{"compound": "molybdenite (MoS2)", "space_group": "P63/mmc", "system": "C_S–V_S complex, 2H structure, cell fixed at measured values, net charge 0, local symmetry C_3v", "method": "RPBE", "average C–Mo bond length over 3 bonds to the defect C [Å]": 1.967}